Simulation summary

Crystal, Symmetry, Case, Theory, Result
CuMgZn, "Imma, orthorhombic", uniaxial [100] strain of +3.6%, DFT-LDA, first-shell Mg bond distance (max.) 3.047 Å
ordered Mg0.25Zn0.75O, "Pm, monoclinic", "biaxial ε_∥ = +1.5%, (010) plane", DFT (r2SCAN), first-shell Mg bond distance (max.) 1.983 Å; out-of-plane strain normal to (010) -1.271 %
ordered Mg0.5Cd0.5SnSe2, "Cmmm, orthorhombic", -, DFT (PBE), first-shell Mg bond distance (max.) 2.886 Å
MgO3Zn2, "Imm2, orthorhombic", uniaxial [010] strain of +2%, DFT (PBE), first-shell Mg bond distance (max.) 1.994 Å; ⟨ε_⊥⟩ -0.722 %
Cl6Mg2Zn, "C2/m, monoclinic", "biaxial ε_∥ = +1%, (100) plane", PBE+D3(BJ), first-shell Mg bond distance (max.) 2.506 Å; out-of-plane strain normal to (100) -0.550 %
ordered MgGe0.5Si0.5N2, "Pc, monoclinic", uniaxial [010] strain of +1.5%, DFT (PBE), first-shell Mg bond distance (max.) 2.130 Å; ⟨ε_⊥⟩ -0.383 %
Mg3ZnO4, Cmmm, -, DFT (PBEsol), first-shell Mg bond distance (max.) 2.113 Å
MgTe3Zn2, "Imm2, orthorhombic", "biaxial ε_∥ = +2%, (001) plane", DFT (r2SCAN), first-shell Mg bond distance (max.) 2.814 Å; out-of-plane strain normal to (001) -2.356 %